According to RPBE//rev-vdW-DF2, the bond scission of adsorbed MoOCl4 that gives MoCl4* and O* on molybdenum (110) (remark: the saddle has no imaginary mode on a rigid slab; it probably has a faster way to split; further bonds break past the saddle) has an activation barrier from the adsorbed reactant of 0.12 eV and an energy of the transition state relative to the gas-phase reactant of -3.76 eV.